First-principles data

| Crystal | System | Method | Remark | Result |
|---|---|---|---|---|
| MgAu (111) grown on RuS$_2$ (100) | - | r2SCAN+rVV10 | - | minimum distance across the interface d$_{min}$ 2.29 angstrom; interfacial dipole -0.99 eV |
| NiSi(212)/Si(001) interface with interstitial Cl | sheet concentration of 1.69×10¹⁴ atoms/cm² | HSE06 | another sort of site lies lower; the contact is strongly strained; an idealized interface; the same calculation in r2SCAN failed its lab check | energy of an interstitial in bulk Si relative to the main interface site 2.14 eV; E$_{rel}$ of the interface interstitial vs. the main interface site 0.00 eV; E(interstitial in NiSi bulk) − E(main interface site) 4.22 eV |
| Si→B substitution at the NiSi(010)/Si(001) junction interface | sheet concentration of 1.69×10¹⁴ atoms/cm² | r2SCAN | an idealized interface; this method failed its lab check | dopant segregation energy (interface minus Si bulk) -1.14 eV; segregation energy from bulk NiSi -1.42 eV; partition energy in NiSi relative to Si 0.28 eV; ΔSBH for electrons (doped − undoped) 0.11 eV |
| NbIr/Ge (111) metal-semiconductor junction | - | r2SCAN with HSE06 band edges | this method failed its lab check | n-type Schottky barrier 0.57 eV; p-type Schottky barrier 0.09 eV |
| bcc Nb(110)/hexagonal BaNiO₃(11-20) contact | - | r2SCAN+rVV10 with HSE06 band edges | this method failed a lab check: a barrier's change between two metals on one substrate | n-type Schottky barrier 0.39 eV; p-type Schottky barrier 2.81 eV |
| crystalline W3HfN4 on amorphous HfSiO4 with 7 O/nm² between them | - | r2SCAN | a learned potential made the glass | metal work function after separation from the dielectric 5.415 eV |
| Cu (100) grown on AgIn$_5$Se$_8$ (001) | - | r2SCAN+rVV10 | - | minimum distance across the interface d$_{min}$ 2.35 angstrom; interfacial dipole -0.52 eV |
| TbN (100) grown on Ga$_7$Te$_{10}$ (01-12) | - | r2SCAN+rVV10 | - | ideal work of separation 0.95 J/m²; minimum distance across the interface d$_{min}$ 1.89 angstrom; interfacial dipole -2.13 eV |